Computed values

Ta10CuPd (P-1); r2SCAN; Pd–neighbour distance averaged over the 14 closest atoms: 3.015 Å